{"compound": "monoclinic F3NO", "space_group": "Cc", "method": "HSE06 hybrid DFT", "calculated direct band gap [eV]": 7.64}
{"compound": "monoclinic Cu3O8Y3", "space_group": "P21", "method": "r2SCAN meta-GGA", "calculated direct band gap [eV]": 0.44}
{"compound": "Ag2SnTeSe2", "space_group": "Cmc21", "method": "HSE06+D3", "calculated direct band gap [eV]": 0.86, "crystal density [g/cc]": 6.05, "formation energy with respect to competing phases [meV atom⁻¹]": 86}
{"compound": "cubic Ag3Bi4La3", "space_group": "I-43d", "method": "HSE06 hybrid DFT", "calculated direct band gap [eV]": 0.91, "crystal density [g/cc]": 9.33, "formation energy with respect to competing phases [meV atom⁻¹]": 31}
{"compound": "triclinic H2O9Se4", "space_group": "P-1", "method": "r2SCAN+rVV10", "calculated direct band gap [eV]": 4.29, "calculated Eg^SOC [eV]": 4.11}
{"compound": "monoclinic Cs2SnTe6Zn3", "space_group": "C2/c", "method": "HSE06 hybrid DFT", "calculated direct band gap [eV]": 1.05}
{"compound": "PaCoGe", "space_group": "Pnma", "method": "HSE06 hybrid DFT", "calculated direct band gap [eV]": 0.84}
{"compound": "monoclinic BaO2Sn", "space_group": "P21/c", "method": "r2SCAN meta-GGA", "calculated direct band gap [eV]": 1.82}
{"compound": "Hg3S2O6", "space_group": "P-1", "method": "HSE06 hybrid DFT", "calculated direct band gap [eV]": 2.01, "calculated Eg^SOC [eV]": 2.04}
{"compound": "orthorhombic Se2Sn3Te", "space_group": "Pnma", "method": "HSE06 hybrid DFT", "calculated direct band gap [eV]": 0.84}
{"compound": "cubic BaO3Tc", "space_group": "Pm-3m", "method": "HSE06 hybrid DFT", "calculated direct band gap [eV]": 2.79, "calculated Eg^SOC [eV]": 2.74, "crystal density [g/cc]": 7.25, "formation energy with respect to competing phases [meV atom⁻¹]": -60}
{"compound": "cubic F3NZn3", "space_group": "Pm-3m", "method": "HSE06 hybrid DFT", "calculated direct band gap [eV]": 4.48}